{"compound": "β-CdP2", "space_group": "P43212", "system": "interstitial N", "method": "DFT-r2SCAN", "V(host + one N atom) − V(host) [Å³]": 14.0, "difference in total cell magnetic moment (with minus without one interstitial N atom) [μ_B]": 1}
{"compound": "Ba3IrO5", "space_group": "P4/mmm", "method": "DFT-r2SCAN", "ρ [g/cm3]": 7.55, "decomposition energy (negative if stable) [meV/atom]": 25, "cohesive energy of the solid [eV atom⁻¹]": 5.32, "density of states at the Fermi level [per eV per atom]": 0.29}